Computed values

rhombohedral SnSi4C5 (space group R3m) | PBEsol (remark: doubtful: it includes the strain energy of another functional's geometry) | E_f 0.0 eV per atom